| formula | symmetry | case | theory | remark | result |
|---|---|---|---|---|---|
| nitrogen-on-oxygen substitutional defect in InGaZnO₄ (amorphous) | - | where the host O had one 2.02 Å bond to Ga and three bonds to In of 2.11, 2.16 and 2.29 Å | HISS | a learned potential made the glass; not checked against measurements, and a related check on crystals missed; a single hole may be bound too weakly; one site in one model | (0/-) CTL below the CBM 1.42 eV; (0/-) CTL above the VBM 2.13 eV |
| α-quartz SiO2 | P3221 | C on O's site next to Ge on Si's site, charge 0, spin 1, about C1 symmetry, nucleus: O with 2 Si at 1.61 Å, 3.22 Å from the atom with the most spin | DFT-HSE06 | - | ¹⁷O hyperfine coupling (Axx + Ayy + Azz)/3 -3.31 MHz; anisotropic part b of the ¹⁷O hyperfine interaction (A∥ = a_iso + 2b) -0.95 MHz; ¹⁷O nuclear quadrupole coupling e²Qq/h -5.46 MHz; asymmetry of the EFG tensor 0.20; net unpaired spin inside the atomic Voronoi polyhedron 0.014 electrons; integrated s spin density inside the atomic PAW sphere 0.001 electrons |
| wurtzite AlN with Gd on 33.3% of the cation sites | - | (0001) film at +2% biaxial strain, one quasi-random Al32Gd16N48 cell, single domain | r2SCAN+rVV10 | this method missed its lab check | d33,f along the film normal 9.70 pm/V |
| the intrinsic stacking fault on (111) in a random fcc Au0.75Pd0.25 alloy | - | without segregation | DFT-r2SCAN | rough | fault-normal expansion 0.05 Å |